Simulation summary

compound; symmetry; method; cell volume per atom [Å³ per atom]
MgGeAs2; I-42d; r2SCAN+rVV10; 24